Computed values

Ca2RhAgN (P4/mmm), neutral Rh vacancy, 30-atom cell by r²SCAN => mean outward displacement of first-shell atoms from the defect site 0.065 angstrom, largest displacement of a host atom 0.069 angstrom